{"compound": "Mn", "space_group": "R-3m, #166", "system": "at 5 GPa", "method": "r²SCAN-L", "density of states within about 0.2 eV of the Fermi level [states/eV per atom]": 1.395, "mean Fermi velocity [10⁵ m/s]": 2.839}
{"compound": "TiTaVC2", "space_group": "C2, #5", "method": "vdW-DF-cx", "calculated band gap [eV]": 0.00}
{"compound": "Sc2GaN3", "space_group": "P-3m1, #164", "system": "(0001) plane strained biaxially by -1%", "method": "HSE", "calculated smallest direct gap [eV]": 3.093}
{"compound": "WSe3", "space_group": "Pm-3m, #221", "system": "(001) plane strained biaxially by +2.4%", "method": "GFN1-xTB (tight binding)", "remark": "without LO-TO splitting", "top optical phonon [cm-1]": 278}
{"compound": "Ba6MoWO12", "space_group": "R-3", "method": "GGA-PBEsol", "volume [Å³/atom]": 18.0}
{"compound": "ZnSi", "space_group": "R-3m, #166", "method": "BEEF-vdW", "resistivity times mean free path, ρλ (along c) [10⁻¹⁶ Ω m²]": 6.744}
{"compound": "karelianite (V2O3)", "system": "(10-10) plane strained biaxially by -3.6%, remaining dimensions unchanged", "method": "PET-OMat-S (machine-learned potential)", "lowest optical phonon at the zone centre (negative if imaginary) [cm⁻¹]": 224.2}
{"compound": "Zn2OCl2", "space_group": "P-3m1, #164", "method": "r²SCAN+D3(BJ)", "volume [Å³/atom]": 15.7}
{"compound": "CuCdAlSe3", "space_group": "Cm, #8", "system": "at the lattice parameters of CuCdAlS3", "method": "DD-r²SCANH+SOC", "calculated smallest direct gap [eV]": 2.182}
{"compound": "ordered Mg0.5Cd0.5Se", "space_group": "P-4m2, #115", "system": "(100) plane strained biaxially by +0.75%", "method": "PET-OMat-S (machine-learned potential)", "energy relative to the unstrained cell [meV/atom]": 0.711, "mean in-plane stress, positive in tension [GPa]": 0.538}
{"compound": "A15 Zr3Au", "method": "WC", "density of states within about 0.2 eV of the Fermi level [states/eV per atom]": 1.072}
{"compound": "Ti2NbC2Si", "space_group": "P63mc, #186", "method": "rSCAN", "energy of formation [eV/atom]": -0.88}